γ-LiBO2, B vacancy / r2SCAN with HSE06 band edges / unpaired-electron count n_unp at a net charge of +3: 0.00 / unpaired-electron count n_unp at a net charge of +2: 1 / unpaired-electron count n_unp at a net charge of +1: 0.00 / unpaired-electron count n_unp at a net charge of -2: 1 / unpaired-electron count n_unp at a net charge of -3: 0.00